According to DFT-PBEsol, a neutral Al-on-Ni antisite (Al(Ni)) (site 3 of 5) in ordered Ni7Ga0.5Al0.5 in No. 123 (calculated in a cell of 32 atoms) has a density of states within about 0.4 eV of the Fermi level of 1.338 states/eV per atom, a spin polarisation near the Fermi level of -30.43 %, a net spin moment of the cell of 8.07 μB and a largest spin moment on one atom of 0.446 μB.

At the optB88-vdW level, Zr2B in No. 12 shows a density of states within about 0.4 eV of the Fermi level of 0.775 states/eV per atom.

At the GAM level, ordered MgIn0.5Ga0.5 in No. 123 shows a density of states within about 0.4 eV of the Fermi level of 0.380 states/eV per atom.

At the DFT-PBEsol level, a neutral Mo vacancy defect (Vac(Mo)) in MoSn5 in No. 140 (calculated in a cell of 24 atoms) shows a density of states within about 0.4 eV of the Fermi level of 0.473 states/eV per atom.